When Zr2BeSi (space group Amm2, #38) is calculated with r2SCAN, the mass density is 5.34 g/cm^3, the formation energy with respect to competing phases is 6 meV atom⁻¹, the cohesive energy (E_coh) is 5.64 eV per atom and the electronic density of states at the Fermi level N(E_F) is 0.57 per eV per atom.
When Nd4As3S (space group I4/mmm, #139) is calculated with r2SCAN+rVV10, the ΔE_f is -1.97 eV per atom.
When Ca2CuGe2 (space group C2/m, #12) is calculated with r2SCAN+rVV10, the mass density is 4.58 g/cm^3, the formation energy with respect to competing phases is 6 meV atom⁻¹, the cohesive energy (E_coh) is 3.96 eV per atom and the electronic density of states at the Fermi level N(E_F) is 0.31 per eV per atom.
When Co on B's site in MgB7 (space group Imma) is calculated with the study of a defect (r2SCAN, against HSE06's band edges), the defect formation energy for a midgap Fermi level, minimized over the allowed atomic chemical potentials is 2.78 eV.
We ran r2SCAN, from the Fermi surface on MnIrSi (space group Pnma, #62) and found that its ⟨ω_p⟩ is 0.50 eV.
We ran r2SCAN on W2Al (space group P4_2/mnm, #136) and found that its modulus of elasticity in shear is 132 GPa and its Young's modulus (Y) is 337 GPa.
We ran r2SCAN+rVV10 on AuGe2As3 (space group Cc, #9) and found that its ΔE_f is 0.02 eV per atom.
When Zr3Sb (space group I-4, #82) is calculated with r2SCAN, the compression modulus is 110 GPa.
We ran HSE06 on thortveitite-type Ca2As2O7 (space group C2/m) and found that its calculated bandgap is 5.69 eV.
When the (001) surface of Ti4VGa3 (space group I4/mmm) is calculated with r2SCAN, the specific surface energy is 2.03 J/m2.
We ran r2SCAN on Rh2CuZn3 (space group Cmmm, #65) and found that its ΔE_f is -0.40 eV per atom.
We ran r2SCAN+U on LiZnVO4 (space group R3) and found that its ΔE_f is -2.26 eV per atom.
We ran r2SCAN, against HSE06's band edges on interstitial Cl in InAsS4 (space group I-4) (remark: relaxed again to a volume 9% larger than its try's) and found that its E_C − E_D is 1.53 eV, its acceptor energy level E_A measured from the top of the valence band is 1.51 eV and its distance of the deepest charge transition level from the closer band edge is 1.51 eV.
When Co8N (space group Fm-3m) is calculated with r2SCAN, the volume per atom is 10.2 Å³ per atom.
We ran r2SCAN on Mg8ScIr7F48 (space group R-3) and found that its volume per atom is 12.6 Å³ per atom.
When Hg2BeTe3(100) (space group Cmc2_1, #36) is calculated with r2SCAN+rVV10, the specific surface energy is 0.25 J/m2.
We ran r2SCAN on SrMg4Zn (space group Pmma) and found that its net magnetization is 0.00 μ_B/atom.
We ran r2SCAN on BiSc3S6 (space group P2_1/m, #11) and found that its mass density is 4.24 g/cm^3, its formation energy with respect to competing phases is 47 meV atom⁻¹ and its cohesive energy (E_coh) is 4.92 eV per atom.
When Pb2Bi2Se5 (space group P-3m1, #164) is calculated with the RPA on parting layers (on PBEsol's orbitals, with r2SCAN+rVV10's spacing and relaxation), the RPA interlayer binding energy is 17.4 meV/Å^2.
When AgCu8B8C31N32 (space group Cm) is calculated with r2SCAN, the volume per atom is 15.8 Å³ per atom.
We ran r2SCAN on Pr3P2Se (space group P-3m1, #164) (remark: 4f moments left out) and found that its net magnetization is 0.00 μ_B/atom.
We ran PET-MAD, on structures that it relaxed and DFT didn't on the (0001) surface of WRu3 (space group P63/mmc) (remark: on (0001), next to W) and found that its MLIP activation barrier E_a for H2 dissociation from the gas phase at MLIP-optimized geometries is 0.31 eV and its E_TS for H2 dissociation (relaxed and evaluated with an ML potential) is 0.31 eV.
When an As interstitial defect (As(i)) in VMoC (space group P3m1, #156) is calculated with r2SCAN, the change in cell volume induced by one extra arsenic atom is 20.4 Å^3 and the As-induced change in net cell magnetic moment (one atom added) is 0.00 Bohr magnetons.
When RaCu (space group P6_3/mmc, #194) is calculated with r2SCAN+rVV10, the mass density is 6.53 g/cm^3, the formation energy with respect to competing phases is 52 meV atom⁻¹, the cohesive energy (E_coh) is 2.85 eV per atom and the electronic density of states at the Fermi level N(E_F) is 0.44 per eV per atom.
We ran r2SCAN on MnZr2N3 (space group Immm, #71) and found that its compression modulus is 249 GPa.
We ran r2SCAN on Fe7Ni3(201) (space group C2/m, #12) and found that its specific surface energy is 2.37 J/m2.
When AgSb2S3Cl (space group P2_1/m, #11) is calculated with HSE06, the calculated bandgap is 1.11 eV.
We ran RPBE on the (10-10) surface of ThSi2 (space group P6/mmm) (slab: large) and found that its hydrogen adsorption energy calculated with the RPBE functional is 0.04 eV.
We ran r2SCAN+rVV10 on Zr5TaSi4(201) (space group P4/m, #83) and found that its work function is 4.14 eV.
When CdZn15Be16Te32(100) (space group I-4m2, #119) is calculated with r2SCAN, the specific surface energy is 0.46 J/m2.
When Zn3BeTe4 (space group I-42m) is calculated with r2SCAN, the compression modulus is 52 GPa.
When Sr2Mg(BO3)2 (space group C2/m, #12) is calculated with the study of doping limits (r2SCAN, against HSE06's band edges), the n-type doping limit below the CBM is 1.49 eV and the p-type doping limit relative to the valence band maximum is 0.55 eV.